{"formula": "Pt5P2", "sg": "C2/c", "case": "(001) surface, 11.0 Å film", "xc": "DFT-HSE06", "work function φ [eV]": 4.81}
{"formula": "YInGaN3", "sg": "P21, No. 4", "xc": "PET-OMat-S+D3(BJ) (machine-learned potential)", "E_form [eV atom⁻¹]": -0.75}
{"formula": "Ca5MnP4", "sg": "Cm, No. 8", "case": "(010)-oriented surface, film thickness 4.0 Å", "xc": "MACE-MPA-0 (machine-learned potential)", "remark": "not the ground state", "surface formation energy [J/m²]": 0.67}
{"formula": "InGaZnO4", "sg": "R3m, No. 160", "case": "Nb_In defect, substituted fraction x = 1/4", "xc": "r2SCAN+rVV10", "energy of substitution [eV]": -0.40}
{"formula": "Y4Ru3Ni", "sg": "I4/mmm, No. 139", "case": "(100)-oriented surface, film thickness 9.5 Å", "xc": "DFT-PBEsol", "work function φ [eV]": 3.58}
{"formula": "ordered Ga0.5Al0.5As0.5Sb0.5", "sg": "Pmm2, No. 25", "xc": "DFT-HSE06", "calculated lowest direct band-gap energy E_dir [eV]": 1.192}
{"formula": "Mg6Ir2Ag", "sg": "P-3m1", "case": "(0001) surface, 8.5 Å film", "xc": "optB86b-vdW", "remark": "doubtful: it includes the strain energy of another functional's geometry", "surface formation energy [J/m²]": 1.18}
{"formula": "BaTi4O6", "sg": "P4/mmm, No. 123", "case": "Mn_Ti defect (4-fold site), substituted fraction x = 1/12", "xc": "DFT-r2SCAN", "lattice parameter a [angstrom]": 4.001, "length of lattice vector c [angstrom]": 8.177, "mean distance between the dopant and its 4 nearest neighbours [angstrom]": 1.955, "relative change in mean atomic volume [%]": -1.069}